Simulation summary

Crystal, Case, Method, Remark, "Substitution energy (H taken from gaseous ½ H2, Si returned to solid Si) [eV]", "Segregation energy (from the like site 4.6 Å deep, negative if this site is favored) [eV]"
substitutional H on a top-layer Si site of the Si/Ti-terminated C54 TiSi2(131) surface, "axes a < b < c, H sits at the side of the vacancy, whose formation is included", r²SCAN+rVV10 on rescaled rev-vdW-DF2 geometries, the same calculation in rev-vdW-DF2 missed its lab check on pure metals, 0.27, -1.91